First-principles data

DFT-r2SCAN gives the (11-20) facet of trigonal As2BaLaNi2 in P-3m1, trigonal (4.1 Å film) a mean distance to the nearest neighbour of 2.485 Å, a distance between the film's outermost nuclei of 2.476 Å and a shortest distance between two atoms of 2.253 Å.